When Ir incorporated on the Zn sublattice in rhombohedral ZnInGaO₄ in R3m (ordered model, q = +3, n_def = 1×10²⁰ cm⁻³, without phonon-carrier scattering) is calculated with r²SCAN + T-matrix and Boltzmann transport (remark: this method missed its lab check on dopants that give free carriers; the defect's scattering is probably a little low; the real, disordered material conducts heat much less well), the lattice thermal conductivity perpendicular to the c axis at 300 K is 17.5 W/(m·K) and the lattice thermal conductivity along the c axis at 300 K is 13.0 W/(m·K).

We ran PBEsol (partly with r²SCAN force constants) + T-matrix and Boltzmann transport on Cu incorporated on the Si sublattice in zinc-blende SiC (q = -1, S = 2/2, without phonon–carrier scattering, n_def = 1×10²⁰ cm⁻³) (remark: the same calculation in r2SCAN missed its lab check on dopants that give free carriers; leaves out scattering by the defect's spin or reorientation; may not be converged in the phonon mesh; rough, as its electronic state depends on the k-points; sensitive to a small gap between the defect's levels) and found that its lattice thermal conductivity κL at 300 K in the mass-only approximation for defect scattering is 275 W/(m·K).

When Se on C's site in C in Fd-3m (charge +1, 1 unpaired electron, no free-carrier scattering, 1e20 defects/cm³) is calculated with r²SCAN + T-matrix and Boltzmann transport (remark: this method missed its lab check on dopants that give free carriers; leaves out scattering by the defect's spin or reorientation), the lattice thermal conductivity κL at 300 K in the mass-only approximation for defect scattering is 587 W/(m·K) and the lattice thermal conductivity at 300 K with defect scattering from force-constant changes only is 503 W/(m·K).